Simulation summary

Within GGA-PBEsol, Re substituting for Co (Re$_{Co}$) in L12 TaCo$_3$ (1 in 24) is found to have an energy of substitution of 0.82 eV.